Calculated properties

Pt (Fm-3m) (under uniaxial tension along [100], all other stress components relaxed) was studied in r2SCAN meta-GGA (remark: a lower, probably false magnetic state was set aside; past the first instability in r2SCAN), where its elastic strain energy per atom under a tensile strain of 37.5% equals 650.5 meV atom⁻¹ and its elastic strain energy per atom under a tensile strain of 40% equals 707.4 meV atom⁻¹. CdTe (F-43m) (under equibiaxial tensile strain in the (111) plane, relaxed along the normal) was studied in r2SCAN meta-GGA, where its elastic strain energy per atom under a biaxial strain of 12% equals 183.9 meV atom⁻¹ and its elastic strain energy per atom under a biaxial strain of 14% equals 239.0 meV atom⁻¹. Within r2SCAN meta-GGA, ordered Bi-for-P substitution (1 per 8 P sites) in InP (F-43m) (charge-neutral In8P7Bi cell with F-43m symmetry, sheared on the (111) plane in the [11-2] direction, remaining stresses relaxed to zero) is found to have an elastic strain energy per atom at a shear strain of 1.4% of 0.4 meV atom⁻¹, an elastic strain energy per atom at a shear strain of 3.5% of 2.4 meV atom⁻¹, an elastic strain energy per atom at a shear strain of 7% of 9.3 meV atom⁻¹, an elastic strain energy per atom at a shear strain of 10.5% of 20.1 meV atom⁻¹, an elastic strain energy per atom at a shear strain of 14% of 34.3 meV atom⁻¹ and an elastic strain energy per atom at a shear strain of 17.5% of 51.2 meV atom⁻¹. WC (P-6m2) (WC-type phase, uniaxially strained normal to (0001), no Poisson relaxation) was studied in r2SCAN meta-GGA (remark: past the first instability in r2SCAN), where its elastic strain energy per atom under a tensile strain of 33% equals 1799.6 meV atom⁻¹.